Simulation summary

PaAl8 in I4/mmm, tetragonal by r2SCAN => modulus of rigidity (G) 35 GPa, Young modulus 93 GPa
calcium cyanamide in R-3m, rhombohedral by derived from r2SCAN and from AFQMC on cohesion (with the RPA's size correction) => E_coh/V (AFQMC) 0.394 eV/Å³